orthorhombic La2Rh4GaAs3 (lanthanum rhodium gallium arsenide) in C222 was studied in r²SCAN, where its lattice constant a equals 6.019 Å, its unit-cell parameter b equals 18.05 Å and its lattice parameter c equals 10.21 Å. The (110) surface of Cr3Pd2 in I4/mmm (7.8 Å film) was studied in HSE (remark: doubtful: the cells may be in different spin or electronic states, so their differences needn't come from the stated change), where its electron work function equals 4.88 eV. cubic V-Cr-Ru compound V3CrRu4 in Im-3m was studied in LDA, where its magnetic moment equals 0.37 μ_B/atom. tetragonal Zr-V-Ni-Ga compound ZrVNi4Ga2 in P4/mmm was studied in WC, where its computed E_g equals 0.00 eV. Sc5Ir4Pd in P4/mmm was studied in GGA-PBEsol, where its incompressibility equals 168 GPa. S-site I (site 3 of 3) in orthorhombic Cu2SiS3 in Fdd2 (1 in 12) was studied in MACE-MPA-0 (machine-learned potential), where its energy of substitution equals 1.64 eV. tetragonal MgCu2SnTe4 (magnesium copper tin telluride) in P-42m was studied in PET-OMAD-S (machine-learned potential), where its shear modulus (VRH average) equals 15.42 GPa, its isotropic Young's modulus in the Voigt–Reuss–Hill (VRH) scheme equals 41.64 GPa, its C11 equals 58.71 GPa, its C12 equals 39.61 GPa, its C13 equals 39.93 GPa and its C33 equals 59.51 GPa. Y-site W in hexagonal Y2O3 in P-3m1 (1 in 18) was studied in r²SCAN (remark: doubtful), where its largest atomic spin magnetic moment equals 1.520 μ_B. The (100) surface of FeCo8 in I4/mmm (7.4 Å film) was studied in PBEsol+DMFT, where its maximum long-time d-shell magnetic moment in the paramagnetic phase equals 1.655 μ_B, its instantaneous d-shell moment (maximum over sites) equals 2.323 μ_B and its quasiparticle mass renormalisation equals 2.825. S-site Se (5-fold site) in orthorhombic RbUCuS3 (rubidium uranium copper sulfide) in Cmcm (1 in 18) was studied in GGA-PBEsol, where its energy of substitution equals 0.40 eV. Within r²SCAN+SOC, Li substituting for V (7-fold site) in V5S4 in I4/m (1 in 15) (remark: doubtful: it includes the strain energy of another functional's geometry) is found to have an energy of substitution of -0.12 eV. Zn-site Mg in rhombohedral Ag-Zn-Al compound Ag3Zn2Al6 in R-3m (1 in 8) was studied in GGA-PBEsol, where its density of electronic states g(E) within roughly 0.4 eV on either side of the Fermi level equals 0.336 states/eV per atom.